Simulation summary

HSE06 gives tetragonal Al₃PdCo₂ (110) (P4/mmm, #123) (t_film = 7.9 Å) a magnetic moment of 0.38 μB per atom.
PBEsol+DMFT gives cubic Pd₄PtZr (F-43m, #216) a theoretical band gap of 0.00 eV.
r²SCAN gives a Ru-on-Ti substitution (RuTi) in AlB2-type TiB₂ (P6/mmm, #191) (substituted fraction x = 1/8) a substitution energy of 3.72 eV.
r2SCAN+rVV10 gives Au substituting for Sn in Sn2ZrF8 (C2/m) (1 in 6) a net spin moment of the cell of 1 μB and a largest spin moment on one atom of 0.430 μB.
HSE06 predicts that orthorhombic ZnSr (001) (Pnma, #62) (t_film = 15.5 Å) has a theoretical band gap of 0.00 eV.
PBEsol gives monoclinic Y₆AsSe₅ (C2/m, #12) a formation energy of -1.85 eV per atom.
PBEsol+DMFT gives an Ag-on-Ir substitution (AgIr) in cubic IrCrTi₂ (Fm-3m, #225) (substituted fraction x = 1/8) a largest lasting moment of a d shell in the paramagnet of 0.651 μB and a largest instantaneous moment of a d shell of 2.042 μB.
r²SCAN predicts that tetragonal Fe₂Si (110) (P4/mmm, #123) (t_film = 7.8 Å) (remark: doubtful) has a work function of 4.70 eV.
PBEsol gives orthorhombic Co₃Fe₂Mn (010) (Cmmm, #65) (t_film = 8.0 Å) a surface energy of 2.62 J/m².
MS0 gives a neutral Si interstitial in Ca5InSi2 (Fmmm) (32-atom cell, from the pure elements) (remark: doubtful: it includes the strain energy of another functional's geometry) a formation energy of 0.80 eV.
PBEsol predicts that cubic In₈Ag₃Au (Pm-3m, #221) has a theoretical band gap of 0.00 eV.
PBEsol predicts that a (001) film of FeCoNi (about 11 Å thick (on the ordered crystal's own axes), with Al for the outermost Fe) (remark: doubtful) has a density of states within about 0.2 eV of the Fermi level of 1.065 states/eV per atom.
r2SCAN+D3(BJ) predicts that an In-on-Bi substitution (InBi) (next to 2 S and 4 Te) in triclinic Bi₂Sb₄STe₈ (P1, #1) (substituted fraction x = 1/4) has a substitution energy of -0.38 eV.
HSE06 predicts that KRuTeO6 (P312) (remark: not the ground state) has a lattice constant a of 5.171 Å, a lattice constant c of 6.045 Å, a density of 4.314 g/cm³, a mean distance to the nearest neighbour of 2.026 Å and a shortest distance between two atoms of 1.931 Å.
HSEsol gives a neutral As-on-Ga antisite (site 6 of 6) in InGa6As6Sb (Cm) (42-atom cell) a theoretical widest gap near the Fermi level of 0.320 eV and a theoretical gap between filled and empty levels of 0.320 eV.
r²SCAN predicts that a neutral Y vacancy defect (VY) in tetragonal BiPt₂Y₂ (P4/mbm, #127) (30 atoms/cell) has a mean outward shift of the defect site's first shell of neighbours of 0.024 Å and a largest shift of a host atom of 0.163 Å.